Calculated properties

With r2SCAN, we obtain for PtAu8Zn2 (space group C2/m) a total DOS at the Fermi energy calculated with SOC of 0.32 per eV per atom.

Calculations on KSnIO6 (space group P312) with r2SCAN+SOC yield a valence-band spin splitting of 7 meV and a spin splitting ΔCB of 0.00 meV.

With HSE06, we obtain for doubly ordered perovskite NaHoNiWO6 (remark: 4f moments left out) a maximum magnitude of the atomic-sphere moment μ(Ni) of 1.72 μB.

Calculations on LaZn2Sb2 (space group P-3m1) with r2SCAN+rVV10 yield a shortest Zn–Sb distance of 2.70 Å and a shortest La–Sb distance of 3.30 Å.

With r2SCAN, we obtain for Ba3In3Sn8 (space group Immm) an avg. Bader charge (Ba) of 1.24 e, an avg. Bader charge (In) of -0.10 e and an avg. Bader charge (Sn) of -0.43 e.

Calculations on Li3Mg2F7 (space group Cmc21) with r2SCAN shifted to the HSE06 gap yield a photon energy hν at the 1 per micron onset of direct absorption of 10.00 eV, a calculated absorption onset energy minus bandgap of 0.06 eV, a photon energy hν at the 10 per micron onset of direct absorption of 10.39 eV, an optical absorption coefficient for vertical transitions at a wavelength of 589 nm of 0.00 per μm and an ideal solar cell efficiency for a 0.5 μm thick absorber with direct absorption only of 0.0 %.

With r2SCAN+rVV10, we obtain for Y2PBrCl (space group P3m1) a shortest Y–P distance of 2.75 Å, a shortest Y–Cl distance of 2.80 Å and a shortest Y–Br distance of 2.92 Å.

Calculations on SrNi5Sn3 (space group Cmcm) with r2SCAN yield an avg. Bader charge (Sr) of 1.40 e, an avg. Bader charge (Ni) of -0.32 e and an avg. Bader charge (Sn) of 0.07 e.

With r2SCAN shifted to the HSE06 gap, we obtain for CaZrO3 (space group Pnma) a long-wavelength refractive index of 2.02, an optical permittivity ε_opt of 4.10, a refractive index at 589 nm of 2.06, a long-wavelength Δn of 0.054, a 589 nm birefringence of 0.056 and a νd of 41. Experimentally, it has a refractive index of 2.05 (orthorhombic perovskite, at 589 nm, least principal value).

With r2SCAN+rVV10, we obtain for LiSrBi (space group Pnma) an elastic stiffness C11 of 66.8 GPa, an elastic stiffness C12 of 15.9 GPa, an elastic stiffness C13 of 16.6 GPa, an elastic stiffness C22 of 74.8 GPa, an elastic stiffness C23 of 23.3 GPa and an elastic stiffness C33 of 50.9 GPa.

With r2SCAN, we obtain for Tb3Ir4Ge13 (space group Pm-3n) an atomic volume of 18.2 A^3/atom.

Calculations on BaSe2O5 (space group P21/c) with r2SCAN yield an Eg (r2SCAN, no SOC) of 3.94 eV.

With r2SCAN, we obtain for NiPtAg2 (space group P4mm) a volume scaling exponent of the magnetic moment of 0.89 and an inverse volume compressibility of 148 GPa.

Calculations on Ti6PdZn (space group Pm-3) with r2SCAN yield a Drude plasma energy ħΩ_p of 1.93 eV, a root mean square (RMS) electron velocity on the Fermi surface of 1.49 ×10⁵ m/s and a product of resistivity and mean free path of 21.4 ×10⁻¹⁶ Ω m².

With r2SCAN, we obtain for Sc3RhGa5 (space group Amm2) a shortest Rh–Ga distance of 2.50 Å, a NN Ga–Ga separation of 2.57 Å and a shortest Sc–Ga distance of 2.81 Å.

With r2SCAN, we obtain for Sc3CoNi2 (space group P4/mmm) an electric field gradient (EFG) Vzz at cobalt nuclei of 1.72 ×10²¹ V/m², an electric field gradient asymmetry η at the cobalt nucleus of 0.00, an unsigned quadrupole coupling constant (QCC) of Co of 17.5 MHz, a frequency of the uppermost Co NQR line of 3.74 MHz, an electric field gradient (EFG) Vzz at nickel nuclei of 0.37 ×10²¹ V/m² and an electric field gradient asymmetry η at the nickel nucleus of 0.00.

Calculations on RbC3O3N7 (space group Pca21) with r2SCAN shifted to the HSE06 gap yield a long-wavelength refractive index of 1.74, an optical permittivity ε_opt of 3.03, a refractive index at 589 nm of 1.79, a long-wavelength Δn of 0.136, a 589 nm birefringence of 0.153 and a νd of 21.

With r2SCAN, we obtain for RbNpVO6 (space group C2) an electron mass parallel to the a-axis of 3.6 mₑ and an electron effective mass along [010] of 3.8 mₑ.

Calculations on NaGa3O2F6 (space group P-3m1) with r2SCAN yield a calculated band gap of 4.98 eV.

Calculations on Rb3Tl2AgBr6 (space group C2/m) with r2SCAN+rVV10 yield a centre of gravity of the occupied Ag 4d states with respect to the top of the valence band of -1.51 eV, a Br 4p electron count per atom (filled states) of 5.6 and a centre of gravity of the occupied Br 4p states with respect to the top of the valence band of -1.45 eV.

Calculations on LiMnO4 (space group Cmcm) with r2SCAN yield a density of states effective mass for electrons of 1.7 mₑ, a CB effective density of states at room temperature of 5.3e+19 per cm³, an energy difference between the first and second conduction bands of 0.35 eV, a mh* of 2.6 mₑ, a valence band DOS mass of 3.4 mₑ and a NV (300 K) of 1.6e+20 per cm³.

Calculations on SrLaPdPt (space group Amm2) with r2SCAN yield a formation enthalpy of -0.92 eV per atom.

Calculations on Rb2PaI4Br2 (space group C2/m) with r2SCAN+rVV10 shifted to the HSE06 gap yield a long-wavelength refractive index of 1.82, an optical permittivity ε_opt of 3.32, a refractive index at 589 nm of 1.86, a long-wavelength Δn of 0.044, a 589 nm birefringence of 0.050 and a νd of 31.

With r2SCAN, we obtain for Cu7GaSi2 (space group I4/mmm) a formation enthalpy of -0.01 eV per atom.

Calculations on rhombohedral ZnIn2S4 (space group R3m) with r2SCAN+rVV10 yield an in-plane electron effective mass m*ab of 0.20 mₑ and a c-axis electron effective mass of 0.17 mₑ.

With r2SCAN, we obtain for TaNb5W4 (space group P4/mmm) an interband ε2 at 3 eV of 20 and an interband ε2 at 5 eV of 23.

Calculations on HfSnO4 (space group I41/a) with r2SCAN (remark: elastically unstable) yield a mass density of 8.83 g cm⁻³.

With r2SCAN, we obtain for Mg4PtCu (space group I422) a calculated band gap including spin-orbit coupling of 0.00 eV.

Calculations on RbOsNbO6 (space group Cm) with r2SCAN shifted to the HSE06 gap yield a n (E ∥ b, λ = 589 nm) of 2.58, a refractive index (589 nm, nearly ⊥ bc plane) of 2.61 and a n(589 nm) at 4° from c of 5.60.

Calculations on Y2MnRuSi2 (space group P-4m2) with r2SCAN yield a net magnetization of 0.54 Bohr magnetons per atom.

Calculations on TlAuThTe3 (space group Cmcm) with r2SCAN+rVV10 yield a formation enthalpy of -0.87 eV per atom.

Calculations on In2HfSe3 (space group P21/m) with r2SCAN+SOC yield a valence-band spin splitting of 0.00 meV, an α (VB spin splitting) of 0.00 eV Å, a spin splitting ΔCB of 0.00 meV and a coefficient α of the linear-in-k spin splitting in the conduction band of 0.00 eV Å.